We ran PBEsol on Zr3MoN4 (Cmmm, orthorhombic) ([010] axis strained by +1.5%, remaining dimensions unchanged) and found that its average nearest-neighbor distance is 2.242 angstrom, its minimum distance from N to its nearest neighbors is 2.241 angstrom and its longest N–X distance (X = first-shell neighbor) is 2.299 angstrom.
We ran r²SCAN on Cd5HgS3Te3 (P3m1, trigonal) (ε_biax = +2% in the (11-20) plane, all other strains zero) and found that its average nearest-neighbor distance is 2.657 angstrom, its minimum distance from S to its nearest neighbors is 2.569 angstrom and its longest S–X distance (X = first-shell neighbor) is 2.701 angstrom.
When ordered HgSe0.75Te0.25 (Cm, monoclinic) (with the lattice vectors of Cd4Se3Te) is calculated with LDA, the average nearest-neighbor distance is 2.621 angstrom and the Hg-site bond length averaged over the 4 nearest neighbours is 2.658 angstrom.
When ordered W0.75Mo0.25O3 (I4mm, tetragonal) ([110] axis strained by +2%, remaining dimensions unchanged) is calculated with LDA, the average nearest-neighbor distance is 1.834 angstrom, the minimum distance from W to its nearest neighbors is 1.761 angstrom and the longest W–X distance (X = first-shell neighbor) is 2.109 angstrom.
When orthorhombic lanthanum chromium oxide (with the lattice vectors of YCrO3) is calculated with PBE, the average nearest-neighbor distance is 2.025 angstrom and the La-site bond length averaged over the 8 nearest neighbours is 2.519 angstrom.
When t-tellurium (+3% shear deformation between [1-100] and [0001]) is calculated with PBE+D3(BJ) (remark: doubtful), the average nearest-neighbor distance is 2.906 angstrom, the minimum distance from Te to its nearest neighbors is 2.905 angstrom and the longest Te–X distance (X = first-shell neighbor) is 2.907 angstrom.
When a 2D sheet of WS2 (tungsten disulphide) (uniaxially strained by +4.5% along a shortest lattice vector, transverse dimensions unchanged) is calculated with PBE, the average nearest-neighbor distance is 2.414 angstrom, the separation of the outermost nuclei along the surface normal is 3.094 angstrom, the minimum distance from S to its nearest neighbors is 2.414 angstrom and the longest S–X distance (X = first-shell neighbor) is 2.446 angstrom.
We ran PBE on IrCoNiSi6 (I4mm, tetragonal) (ε_biax = +3% in the (001) plane, all other strains zero) and found that its average nearest-neighbor distance is 2.408 angstrom, its minimum distance from Co to its nearest neighbors is 2.369 angstrom and its longest Co–X distance (X = first-shell neighbor) is 2.414 angstrom.
When Hf2TiNiSi8 (Pm, monoclinic) (ε_biax = +4.5% in the (001) plane, all other strains zero) is calculated with PBEsol, the average nearest-neighbor distance is 2.473 angstrom, the minimum distance from Ni to its nearest neighbors is 2.252 angstrom and the longest Ni–X distance (X = first-shell neighbor) is 2.494 angstrom.
We ran PBEsol on LiTiS2 (C2/m) (on the lattice of LiCrS2) and found that its average nearest-neighbor distance is 2.441 angstrom and its Ti-site bond length averaged over the 6 nearest neighbours is 2.439 angstrom.
We ran PBE on a 2D sheet of NbSnSe4 (with the lattice vectors of NbSnS4) and found that its average nearest-neighbor distance is 2.617 angstrom, its separation of the outermost nuclei along the surface normal is 3.273 angstrom and its Se-site bond length averaged over the 3 nearest neighbours is 2.663 angstrom.
We ran r²SCAN on GeY2Te4 (I-4m2, tetragonal) (with the lattice vectors of GeSb2Te4) and found that its average nearest-neighbor distance is 3.018 angstrom and its Y-site bond length averaged over the 6 nearest neighbours is 3.043 angstrom.
When a 2D sheet of C (carbon) (uniaxially strained in-plane by +1%, normal to a shortest lattice vector) is calculated with PBEsol (remark: doubtful: the k-mesh, or the interpolation on it, may be too coarse), the average nearest-neighbor distance is 1.422 angstrom, the minimum distance from C to its nearest neighbors is 1.422 angstrom, the longest C–X distance (X = first-shell neighbor) is 1.434 angstrom and the resulting in-plane strain in the transverse direction is -0.245 %.
We ran PBEsol on Ga2AlN3 (P3m1) (+2% biaxial strain in the (11-20) plane, other dimensions held) and found that its average nearest-neighbor distance is 1.943 angstrom, its minimum distance from Ga to its nearest neighbors is 1.955 angstrom and its longest Ga–X distance (X = first-shell neighbor) is 1.993 angstrom.
When Ag2TaNbO6 (R3, rhombohedral) (ε_biax = +2% in the (11-20) plane, all other strains zero) is calculated with PBE, the average nearest-neighbor distance is 2.026 angstrom, the minimum distance from O to its nearest neighbors is 1.898 angstrom and the longest O–X distance (X = first-shell neighbor) is 2.215 angstrom.
We ran PBE on CoNiCu2 (Pmm2) (+1.5% uniaxial strain along [001], other dimensions held) and found that its average nearest-neighbor distance is 2.491 angstrom, its minimum distance from Co to its nearest neighbors is 2.491 angstrom and its longest Co–X distance (X = first-shell neighbor) is 2.571 angstrom.
We ran PBEsol on PbSnO3 (lead metastannate) (Pnma, orthorhombic) (with the lattice vectors of PbZrO3) and found that its average nearest-neighbor distance is 2.186 angstrom and its Sn-site bond length averaged over the 6 nearest neighbours is 2.098 angstrom.
We ran r²SCAN on Al3InAs4 (P-43m) (on the lattice of InGa3As4) and found that its average nearest-neighbor distance is 2.487 angstrom and its Al-site bond length averaged over the 4 nearest neighbours is 2.469 angstrom.
When TaNb5Bi6 (Cm) (on the lattice of TaNb5Sb6) is calculated with r²SCAN, the average nearest-neighbor distance is 2.804 angstrom and the Bi-site bond length averaged over the 6 nearest neighbours is 2.805 angstrom.
When FeCo7 (Cmm2, orthorhombic) ([010] axis strained by +2%, remaining dimensions unchanged) is calculated with PBE, the average nearest-neighbor distance is 2.485 angstrom, the minimum distance from Co to its nearest neighbors is 2.484 angstrom and the longest Co–X distance (X = first-shell neighbor) is 2.564 angstrom.
When Ti3VC2N2 (R-3m, rhombohedral) ([0001] axis strained by +1.6%, remaining dimensions unchanged) is calculated with PBE, the average nearest-neighbor distance is 2.123 angstrom, the minimum distance from C to its nearest neighbors is 2.110 angstrom and the longest C–X distance (X = first-shell neighbor) is 2.129 angstrom.
We ran PBE on LiZn2 (P63/mmc, hexagonal) (with the lattice vectors of MgZn2) and found that its average nearest-neighbor distance is 2.721 angstrom and its Li-site bond length averaged over the 16 nearest neighbours is 3.091 angstrom.
When Ta3Nb5C8 (P3m1) (on the lattice of Ta3Nb5N8) is calculated with r²SCAN, the average nearest-neighbor distance is 2.229 angstrom and the C-site bond length averaged over the 6 nearest neighbours is 2.230 angstrom.
We ran PBE on NiGe (nickel monogermanide) (Pnma, orthorhombic) (with the lattice vectors of PtGe) and found that its average nearest-neighbor distance is 2.457 angstrom and its Ni-site bond length averaged over the 10 nearest neighbours is 2.776 angstrom.
We ran PBEsol on NbNi9Ga2 (P4/mmm, tetragonal) (ε_biax = +2% in the (001) plane, all other strains zero) and found that its average nearest-neighbor distance is 2.522 angstrom, its minimum distance from Nb to its nearest neighbors is 2.560 angstrom and its longest Nb–X distance (X = first-shell neighbor) is 2.579 angstrom.
We ran r²SCAN on VNbCN (P3m1) (+3% biaxial strain in the (0001) plane, other dimensions held) and found that its average nearest-neighbor distance is 2.159 angstrom, its minimum distance from C to its nearest neighbors is 2.121 angstrom and its longest C–X distance (X = first-shell neighbor) is 2.216 angstrom.
When O1-nickel(IV) oxide (ε_biax = +1% in the (0001) plane, all other strains zero) is calculated with PBE+D3(BJ), the average nearest-neighbor distance is 1.889 angstrom, the minimum distance from Ni to its nearest neighbors is 1.889 angstrom and the longest Ni–X distance (X = first-shell neighbor) is 1.889 angstrom.
When Hg3SSe2 (P-3m1, trigonal) (with the lattice vectors of Cd3SSe2) is calculated with r²SCAN, the average nearest-neighbor distance is 2.795 angstrom and the Hg-site bond length averaged over the 6 nearest neighbours is 2.808 angstrom.
We ran PBE on TiTaO4 (Pmn21, orthorhombic) (ε_biax = +2% in the (100) plane, all other strains zero) and found that its average nearest-neighbor distance is 1.986 angstrom, its minimum distance from O to its nearest neighbors is 1.939 angstrom and its longest O–X distance (X = first-shell neighbor) is 2.215 angstrom.
When CdS (cadmium(II) sulfide) (P63/mmc, hexagonal) (ε_biax = +3% in the (11-20) plane, all other strains zero) is calculated with PBE, the average nearest-neighbor distance is 2.796 angstrom, the minimum distance from Cd to its nearest neighbors is 2.796 angstrom and the longest Cd–X distance (X = first-shell neighbor) is 2.865 angstrom.
We ran r²SCAN on CoNi7Ge4Si4 (Pm, monoclinic) (ε_biax = +2% in the (010) plane, all other strains zero) and found that its average nearest-neighbor distance is 2.314 angstrom, its minimum distance from Si to its nearest neighbors is 2.263 angstrom and its longest Si–X distance (X = first-shell neighbor) is 2.772 angstrom.
We ran PBE+D3(BJ) on WMo2ReS8 (Pmm2, orthorhombic) ([001] axis strained by +1.5%, remaining dimensions unchanged) and found that its average nearest-neighbor distance is 2.396 angstrom, its minimum distance from S to its nearest neighbors is 2.375 angstrom and its longest S–X distance (X = first-shell neighbor) is 2.453 angstrom.